DFT results

When the Ti contact to GaP(110) through H-capped 2-atomic-layer Si is calculated with r2SCAN, the energy barrier for electrons is 1.64 eV.